| crystal | case | method | remark | result |
|---|---|---|---|---|
| the reaction HCOOH* → HCOO* + H* on Rh(211) precovered with 9.4 CO per nm² | 1.07 nm² cell | optB88-vdW//rev-vdW-DF2 | the same calculation in rev-vdW-DF2 missed its lab check on clean surfaces' barriers | energy barrier for the surface reaction from the adsorbed initial state 1.15 eV; reverse activation barrier from the separately adsorbed products 0.81 eV; transition-state energy referenced to the vapor-phase reactant 0.36 eV; ΔETS relative to the clean surface (gas-phase reference for both) 1.01 eV |
| surface reaction Ir(CH₂CHCH₂)(CO)₃_ads → Ir(CH₂CHCH)(CO)₃_ads + H_ads on Ir(211) with 2.2 × 10¹⁴ cm⁻² of preadsorbed CH₂CHCH₂ | surface cell area 1.82 nm² | RPBE//rev-vdW-DF2 | it may split as it lands | energy barrier for the surface reaction from the adsorbed initial state 0.56 eV |
| the reaction AlH(CH3)2* → AlH(CH3)* + CH3* on Al-terminated Al3Ti(110) precovered with 8.6 Br per nm² | 1.4 nm² cell | r2SCAN+rVV10//rev-vdW-DF2 | the same calculation in rev-vdW-DF2 missed its lab check on clean surfaces' barriers; the surface itself rearranges; the layer rearranges into a lower form than its reference; an adsorbed state may be short-lived; the layer has a lower arrangement that the search missed; the barrier may be far too high, as the path may not begin at the reactant's lowest pose; counts from the reactant's rearranged layer; may include a further rebuilding of the surface; only an estimate, as no saddle converged | energy barrier for the surface reaction from the adsorbed initial state 1.48 eV |
| reaction Ru(CH2CHCH2)2(cod)* → Ru(cyclo[CCH2CH2CHCHCH2CH2CH])(CH2CHCH2)2* + H* on Ru(0001) precovered with 1.9 CH2CHCH2 per nm² | 1.59 nm² cell, cod: 1,5-cyclooctadiene | r2SCAN+rVV10//rev-vdW-DF2 | the same calculation in rev-vdW-DF2 missed its lab check on clean surfaces' barriers; the barrier may be too high, as the path starts above the reactants' lowest state | energy barrier for the surface reaction from the adsorbed initial state 1.25 eV; ΔETS relative to the clean surface (gas-phase reference for both) 0.86 eV |
| the reaction CH3OH* → CH2OH* + H* on Mo(110) precovered with 2.3 acac per nm² | 1.75 nm² cell, acac: acetylacetonate | optB88-vdW//rev-vdW-DF2 | the same calculation in rev-vdW-DF2 missed its lab check on clean surfaces' barriers; the layer has a lower arrangement that the search missed; the barrier may be too high, as the path starts above the reactants' lowest state | energy barrier for the surface reaction from the adsorbed initial state 1.25 eV; reverse activation barrier from the separately adsorbed products 1.06 eV |
| SiH₃Cl* → SiH₂Cl* + H* on CoSi(100) (Co/Si-terminated) with 0.6 nm⁻² of preadsorbed 1,4-diisopropyl-1,4-diazabutadiene | 1.56 nm² cell, iPr-dad: 1,4-diisopropyl-1,4-diazabutadiene | r2SCAN+rVV10//rev-vdW-DF2 | the same calculation in rev-vdW-DF2 missed its lab check on clean surfaces' barriers; it may split as it lands; the slab's lower magnetic state isn't used | energy barrier for the surface reaction from the adsorbed initial state 0.36 eV |
| the reaction HfI4* → HfI3* + I* on Hf/N-terminated HfN(100) | - | rev-vdW-DF2 | this method missed its lab check | energy barrier for the surface reaction from the adsorbed initial state 0.72 eV; transition-state energy referenced to the vapor-phase reactant -4.08 eV |
| the reaction SiH2I2* → SiHI2* + H* on Ni/Si-terminated NiSi(111) precovered with 7.8 Ni per nm² | 1.16 nm² cell | r2SCAN+rVV10//rev-vdW-DF2 | the same calculation in rev-vdW-DF2 missed its lab check on clean surfaces' barriers; the surface itself rearranges; an adsorbate has partly split; an adsorbed state may be short-lived; it may split as it lands; the path may rise further; only an estimate, as no saddle converged; further bonds break past the saddle; the top lies below the separated reactants or products | energy barrier for the surface reaction from the adsorbed initial state 0.01 eV |
| CH₃CHCH₂* dissociation to CH₃CHCH* + H* on the RuAl(110) surface exposing both Al and Ru | - | RPBE//rev-vdW-DF2 | - | energy barrier for the surface reaction from the adsorbed initial state 0.27 eV; transition-state energy referenced to the vapor-phase reactant -0.19 eV |
| the reaction Hf(CH3)* → Hf(CH2)* + H* on Si-terminated HfSi(210) (axes b < c < a) | - | r2SCAN+rVV10//rev-vdW-DF2 | the same calculation in rev-vdW-DF2 missed its lab check | energy barrier for the surface reaction from the adsorbed initial state 1.10 eV |
| the reaction CH3NH* → CH2NH* + H* on Al/Cu-terminated θ-CuAl2(101) | - | optB88-vdW//rev-vdW-DF2 | the same calculation in rev-vdW-DF2 missed its lab check | energy barrier for the surface reaction from the adsorbed initial state 1.45 eV |
| reaction CN* → C* + N* on Al-terminated D023-ZrAl3(110) | - | RPBE//rev-vdW-DF2 | - | energy barrier for the surface reaction from the adsorbed initial state 1.69 eV |
| the reaction AlH2(EtCp)* → AlH(EtCp)* + H* on Al/Co-terminated CoAl(110) | - | r2SCAN+rVV10//rev-vdW-DF2 | the same calculation in rev-vdW-DF2 missed its lab check; an adsorbate's ring lies on the surface, and has nearly left its metal; the slab's lower magnetic state isn't used | energy barrier for the surface reaction from the adsorbed initial state 0.06 eV |
| surface reaction SiH₃Cl_ad → SiH₃_ad + Cl_ad on Si-terminated WSi₂(112) (tetragonal phase) in the presence of 6.4 coadsorbed Br per nm² | surface cell area 1.24 nm² | optB88-vdW//rev-vdW-DF2 | the same calculation in rev-vdW-DF2 missed its lab check on clean surfaces' barriers; the surface itself rearranges; the layer has a lower arrangement that the search missed; the layer rearranges into a higher form than its reference, and a lower one may exist | energy barrier for the surface reaction from the adsorbed initial state 1.81 eV |
| surface reaction SiHCl₃_ad → SiCl₃_ad + H_ad on Si-terminated MoSi₂(112) (tetragonal phase) in the presence of 16.9 coadsorbed F per nm² | surface cell area 1.24 nm² | optB88-vdW//rev-vdW-DF2 | the same calculation in rev-vdW-DF2 missed its lab check on clean surfaces' barriers; the surface itself rearranges; the layer has a lower arrangement that the search missed; the layer rearranges into a higher form than its reference, and a lower one may exist; may include a further rebuilding of the surface; further bonds break past the saddle | energy barrier for the surface reaction from the adsorbed initial state 3.34 eV |
| reaction Ti(N(CH3)2)3(Cp)* → Ti(N(CH3)2)2(Cp)* + N(CH3)2* on Si-terminated C54-TiSi2(111) precovered with 8.8 Cl per nm² | surface cell area 1.82 nm² | RPBE//rev-vdW-DF2 | the surface itself rearranges; the layer rearranges into a lower form than its reference; an adsorbed state may be short-lived; counts from the reactant's rearranged layer; the top may be too high, as its layer is in a higher form than the reactant's; may include a further rebuilding of the surface; the reactant is unbound in this method, so this means little | energy barrier for the surface reaction from the adsorbed initial state 2.51 eV |